Computed values

Pt2Al3 in P-3m1, +2.4% uniaxial strain along [0001], other dimensions held by PET-OMat-S (machine-learned potential) (remark: without LO-TO splitting) => highest Γ-point phonon frequency 317 cm^-1
NiAuSn₂ in P2₁/m by PBEsol (remark: without LO-TO splitting) => highest Γ-point phonon frequency 192 cm^-1
C₁₈H₁₄O₂Se₂ in P1̄, at 2 GPa by rVV10 (remark: without LO-TO splitting) => highest Γ-point phonon frequency 3126 cm^-1
Au3PSe4 in I-42m by r2SCAN (remark: without LO-TO splitting) => highest Γ-point phonon frequency 326 cm^-1
carbon diselenide in Cmce by rVV10 (remark: without LO-TO splitting) => highest Γ-point phonon frequency 1233 cm^-1
LaCoPb6 in P4/mmm by PET-OMat-S (machine-learned potential) (remark: without LO-TO splitting) => highest Γ-point phonon frequency 125 cm^-1
K₃MnCl₅ in I4/mcm by HISS (remark: without LO-TO splitting) => highest Γ-point phonon frequency 324 cm^-1
CFN in Imm2 by rVV10 (remark: without LO-TO splitting) => highest Γ-point phonon frequency 2271 cm^-1
Rh₄Ni₃ in Cm by SevenNet-0 (machine-learned potential) (remark: without LO-TO splitting) => highest Γ-point phonon frequency 241 cm^-1
AuCu3-type uranium trialuminide, +0.75% uniaxial strain along [001] by SevenNet-0 (machine-learned potential) (remark: not the ground state; without LO-TO splitting) => highest Γ-point phonon frequency 236 cm^-1
HgZn₂Te₃ in Imm2 by Stillinger-Weber (force field) (remark: without LO-TO splitting) => highest Γ-point phonon frequency 271 cm^-1
Ca₂MgCu₄Ga₃ in P4̄m2 by PBEsol (remark: without LO-TO splitting) => highest Γ-point phonon frequency 267 cm^-1